DFT results

formula; symmetry; method; calculated smallest direct gap [eV]
InGa4AlP6; Pmm2; B3PW91; 2.707